Q: What does derived from G0W0 from r2SCAN give for ZrBa₂S₄ (I4/mmm) (start: r²SCAN)?
A: The distance of the one-shot GW band gap from 1.7 eV is 0.09 eV.